Calculated properties

[a learned potential, quasi-harmonic to first order, on a structure that the potential relaxed and DFT didn't] ordered Zr0.5Ti0.5Ge (#63): MLIP-predicted CLTE at T = 300 K, averaged over the three axes = 9.0 10⁻⁶/K, mean linear thermal expansion coefficient from 300 to 1000 K predicted by a machine-learning potential = 9.6 10⁻⁶/K, average Grüneisen parameter at 300 K from a machine-learning potential = 1.54, thermal pressure coefficient αK_T at 300 K (MLIP) = 3.26 MPa/K, α_a(300 K) from a machine-learned interatomic potential = 6.8 10⁻⁶/K, coefficient of thermal expansion in the b direction at 300 K calculated with a machine learning interatomic potential = 8.2 10⁻⁶/K